The 119Sn Mössbauer spectrum of O$_6$PbSnTe in P$\bar{3}$1c, #163 was studied in r²SCAN, where its Sn isomer shift relative to CaSnO$_3$ or SnO$_2$ equals 0.17 mm/s, its Mössbauer quadrupole splitting of tin equals -0.51 mm/s, its V$_{zz}$(Sn) equals 6.21 ×10²¹ V/m² and its Sn-site field-gradient asymmetry parameter equals 0.00.
The 119Sn Mössbauer spectrum of La5Sn in C2/m was studied in r²SCAN, where its Sn isomer shift relative to CaSnO$_3$ or SnO$_2$ equals 1.82 mm/s, its Mössbauer quadrupole splitting of tin equals -0.31 mm/s, its V$_{zz}$(Sn) equals 3.48 ×10²¹ V/m² and its Sn-site field-gradient asymmetry parameter equals 0.63.
Within r²SCAN, the 119Sn Mössbauer spectrum of Al$_2$La$_2$Sn in Cmcm, #63 is found to have a Sn isomer shift relative to CaSnO$_3$ or SnO$_2$ of 1.81 mm/s, a Mössbauer quadrupole splitting of tin of 0.56 mm/s, a V$_{zz}$(Sn) of -6.65 ×10²¹ V/m² and a Sn-site field-gradient asymmetry parameter of 0.22.
Within r²SCAN, the 119Sn Mössbauer spectrum of CdNa$_2$Sn in P6$_3$/mmc, #194 is found to have a Sn isomer shift relative to CaSnO$_3$ or SnO$_2$ of 1.88 mm/s, a Mössbauer quadrupole splitting of tin of 0.30 mm/s, a V$_{zz}$(Sn) of -3.67 ×10²¹ V/m² and a Sn-site field-gradient asymmetry parameter of 0.00.